{"formula": "In2SSe2", "sg": "#8", "xc": "r2SCAN meta-GGA", "volume [Å³/atom]": 29}